compound; symmetry; theory; remark; formation energy [eV atom⁻¹]
Nb4Ru4C3N; I4mm, no. 107; GAM; -; -0.05
Ta5AlSi2; I4/mcm, no. 140; r2SCAN meta-GGA; -; -0.58
ScHfP2; I41/amd; r²SCAN+SOC; -; -1.58
Y2AlCo3; R-3m, no. 166; SCAN+rVV10; -; -0.22
Ti4TaMn; C2/m, no. 12; optPBE-vdW; doubtful: it includes the strain energy of another functional's geometry; -0.09
Mg3ZnAl3; P63/m, no. 176; HSE06 hybrid DFT; doubtful: it includes the strain energy of another functional's geometry; 0.01
Ir3Cu2; R-3m, no. 166; r²SCAN+SOC; doubtful: it includes the strain energy of another functional's geometry; 0.07
Pt5Se3S; P1, no. 1; r2SCAN meta-GGA; -; -0.38